DFT results

AlN(10-10), with one NH2 on each top Al and one H on each top N, reaction N-AlCl2* + NH3 + NH3 → N-AlCl(NH2)* + NH3·HCl (co-reactant's ligand exchange; following N-H* + AlCl3 → N-AlCl2* + HCl; the grafted Al is bonded to one N and two NH2 of the surface), 0.93 nm² cell by RPBE//r2SCAN+rVV10 (remark: not checked against measurements; other bonds change too) → energy of the adsorbed products relative to the separated reactants, prior to desorption 0.46 eV
Si(OEt)4 adsorbed on GaN(0001), with OH on three in four of the top Ga atoms and H2O on the rest, non-dissociative adsorption, θ = 0.95 nm⁻² by ωB97M-V//r2SCAN+rVV10 (remark: not checked against measurements; the slab has an unscreened polarization field; the surface is metastable, as it has a lower form) → adsorption energy (negative if bound) -1.09 eV
monoclinic HfO2 [P21/c], As on O's site, on the 4e site with 3 Hf + 1 O neighbours at a mean 2.19 Å by DD-RSH-CAM → distance between As and its nearest neighbor O in the +7 charge state 1.73 Å, displacement of As from the lattice site in charge state +7 2.59 Å
hydroxylated α-Al2O3(0001) surface with 15.3 nm⁻² of bridging OH, reaction O-H* + O-B(OH)2* → (O)2B(OH)* + H2O (condensation; following O-H* + BCl3 → O-BCl2* + HCl and then O-BCl2* + H2O → O-BCl(OH)* + HCl and then O-BCl(OH)* + H2O → O-B(OH)2* + HCl; the grafted B is bonded to one O of the surface), lateral cell size 1.37 nm² by HSE06-D3(BJ)//r2SCAN+rVV10 → calculated thin-slab band gap including surface states before the reaction 5.80 eV, pre-reaction HOMO level of the slab relative to E_vac -6.55 eV, lowest unoccupied energy level of the starting slab with respect to vacuum -0.75 eV, calculated band gap Eg of the thin slab with surface states at the transition-state geometry 5.98 eV, calculated thin-slab band gap including surface states after the reaction and removal of any gaseous product 5.97 eV, E_HOMO (slab, vs. vacuum, after reaction, any gas product removed) -6.79 eV
pristine (111) facet of Ni, ordered monolayer of the thiol C8H18S (R-SH → RS* + ½ H2, R = octyl) by optB88-vdW on rev-vdW-DF2 geometries (remark: this kind of calculation missed its lab check) → most favourable monolayer density in terms of energy per molecule (of 3.85, 4.81 and 5.5) 5.50 molecules/nm²
B on Si's site with added H near the interface of nitrided SiO2 on the polar faces of 4H-SiC, depth 3.7 Å into 4H-SiC measured from interface 1, the (0001) Si face of 4H-SiC facing nitrided SiO2 by DFT-HSE06 (remark: one site in one model) → net spin moment of the cell at charge 0 0.00 μ_B
p(2×2) asymmetric-dimer reconstruction of clean Ge(100), C atom (in C9H17N2Zr; bonded to 3 H and N; one of 4 alike) of the adsorbed product of the step ZrCp(NMe2)3 → Zr(C5H5)(NMe2)2* + NMe2*, surface coverage 0.78 nm⁻² by HSE06 ΔSCF on r2SCAN+rVV10 geometries (remark: its lab check passed, but had no case like this; the product may have lower forms) → C 1s core ionization energy (relative to the vacuum level of the surface with no adsorbate, calibrated using one experimental peak) 290.60 eV
indium phosphide (InP), H interstitial (H_i), charge 0, spin 1/2, about C3v symmetry, nucleus: In with 3 P at 2.58 Å, with the most spin by DFT-HSE06 (remark: this charge is never the stable one) → spin-up minus spin-down electron count in the atom's Voronoi cell 0.365 electrons, s-orbital spin population in the atom's PAW sphere 0.139 electrons, p-projected spin magnetization within the atom's PAW sphere 0.187 electrons, integrated d spin density inside the atomic PAW sphere 0.001 electrons
diamond-structure Ge (Fd-3m) in which Ti replaces 0.781% of the atoms (N_Ti = 3.4×10²⁰ cm⁻³), neutral dopants arranged periodically, fixed undoped r2SCAN cell, without spin-orbit interaction, Ec evaluated at L by LAK on r2SCAN geometries (remark: not checked against measurements) → calculated band gap Eg of the undoped host 0.754 eV
In-Ga-Zn oxide (amorphous, 1:1:2 metal atomic ratio), O atom (bonded to 2 In, 1 Ga and 1 Zn; 2.63 Å from the defect) at an O vacancy holding two H (charge +2; as one H on metal and a hydroxyl; the missing O was bonded to 1 In, 1 Ga and 2 Zn; nearest metals Zn at 2.0 Å, Zn at 2.0 Å, In at 2.2 Å, Ga at 2.4 Å and Zn at 3.4 Å) by LAK on r2SCAN geometries (remark: such values missed their lab check; a learned potential made the glass) → oxygen-17 quadrupolar coupling C_Q 1.93 MHz
4H-SiC [P63mc], interstitial F, 4H polytype, charge +1, no free-carrier scattering, 1e20 defects/cm³, averaged over directions by r2SCAN + T-matrix and Boltzmann transport (remark: this method missed its lab check on dopants that give free carriers; the defect's scattering is probably a little low; rough, as an atom is too loosely held to be harmonic) → kL (T = 300 K, boundary scattering length 20 nm) 27.2 W/(m K), kL (T = 300 K, boundary scattering length 100 nm) 64.0 W/(m K), kL (T = 300 K, boundary scattering length 1000 nm) 130 W/(m K)
extra oxygen atom in an interstitial position near the boundary between Al2O3 (amorphous) and In2O3(001) (bixbyite), 2.7 Å into the amorphous Al2O3 from interface 2, bonded to 1 Al + 1 In + 1 O at charge +2, bonded to 3 Al at charge -2 by DFT-HSE06 (remark: one site in one model; not converged with the cell's size; its depth differs with its charge; this method missed its lab check; includes rebonding) → configuration coordinate displacement ΔQ for the +2/0 transition 16.7 amu^½ Å
Rh(CO)2/Rh(100) by r2SCAN+rVV10//rev-vdW-DF2 (remark: the same calculation in rev-vdW-DF2 missed its lab check) → ΔE_form (ref. Rh(s), CH4(g), H2O(g), H2(g)) 2.31 eV
reaction MoCp(CO)2(NO)* + O* → MoCp(CO)(NO)* + CO2* on Mo(110) precovered with 11.4 O per nm², lateral cell area: 1.75 nm² by rev-vdW-DF2 (remark: this method missed its lab check on clean surfaces' barriers; the layer has a lower arrangement that the search missed; the layer rearranges into a higher form than its reference, and a lower one may exist; the clean surface's cell may differ in width; the clean surface's value is doubtful) → transition-state destabilisation relative to the clean surface, both energies referenced to the gas (positive = less stable) 3.84 eV
zircon (ZrSiO4), vacancy-P pair (V_Si–P_Si), charge 0, spin 1/2, about Cs symmetry, nucleus: Si with 4 O at 1.62 to 1.64 Å, 3.38 Å from the atom with the most spin by r2SCAN on HSE06 geometries (remark: the isotropic part lacks core polarization) → isotropic ²⁹Si hyperfine parameter A_iso 0.35 MHz, silicon-29 dipolar hyperfine coupling constant (A∥ − A_iso)/2 -0.37 MHz
amorphous In-Ga mixed oxide with a molar In-to-Ga ratio of 1:2, Ga atom (bonded to 5 O at 1.88 to 2.06 Å), quenched sample no. 7, free of defects by LAK on r2SCAN geometries (remark: such values missed their lab check; a learned potential made the glass) → C_Q(⁷¹Ga) 15.6 MHz